DFT results

dissociative electron capture by gaseous ZnFI to give ZnF⁻ and atomic iodine / r²SCAN-D4//ωB97X-D3(BJ) (remark: not checked against measurements) / thermochemical threshold energy at 0 K: 1.35 eV
C15 ZrMo2, DFT-r2SCAN optimised crystal structure / r²SCAN with spin–orbit coupling / product ρλ of resistivity and mean free path (constant mean free path): 12.0 ×10⁻¹⁶ Ω m²
the reaction Al(CH3CH(CH2)CH3)3I* → Al(CH3CH(CH2)CH3)2I* + CH3CH(CH2)CH3* on Al-terminated γ-TiAl(110) / RPBE//rev-vdW-DF2 (remark: this method puts whole depositions too far uphill) / reaction energy (each species adsorbed separately): -0.09 eV
wurtzite AlN (P6_3mc), H_i–O_N, charge 0, Cs symmetry, local vibrational mode: the 2nd highest of 3 / r²SCAN / harmonic wavenumber: 1529 cm-1 / harmonic wavenumber (D in place of the defect's H): 1108 cm-1
(101) surface of α-cristobalite SiO2 with a single-silanol density of 4.9 nm⁻², etch step (*O)3ZrF + HF(g) → (*O)2ZrF2···*OH (HF adding across the Zr-O back bond; Zr in place of the reacting Si atom), computational cell spanning 1.63 nm² in the surface plane / rev-vdW-DF2//r²SCAN+rVV10 (remark: not checked against measurements) / reaction energy (from the separated reactants to the product): -0.79 eV / reaction energy (from the separated reactants to the product, at the best site found): -1.26 eV
intermediate 2 of the Si(NHSiH3)2(NH2)-NHSiH3 + HF reaction (Si–N cleavage, aqueous, silicon nitride cluster model), 3 further explicit waters, etchant at 1 mol/L, associative path; at this point: adduct / ωB97M-V/SMD//B3LYP-D4 / Si-N Wiberg bond order (bond to the leaving group): 0.40 / intrinsic atomic orbital charge on the central Si: 1.75 e / intrinsic atomic orbital charge on the leaving N: -0.95 e / Si-F Wiberg bond order (new bond): 0.45
diamond cubic Si, Cr_Si defect, neutral charge state, spin moment 2 μ_B, defect density 1×10²⁰ cm⁻³, within the RTA at 300 K / r²SCAN + T-matrix and Boltzmann transport (remark: this method missed its lab check; leaves out scattering by the defect's spin or reorientation) / phonon frequency (below which 50% of the heat is carried): 1.6 THz / phonon mean free path (below which 50% of the heat is carried): 1500 nm
gaseous Sn(NH2)3(NMe2) / PBE0-D3(BJ) / dipole moment: 0.64 D / HOMO energy: -5.96 eV / computed HOMO-LUMO gap: 5.20 eV / zero-point energy: 414.6 kJ/mol / standard entropy at 298 K: 453 J/(mol K) / harmonic wavenumber of the strongest infrared band: 526 cm-1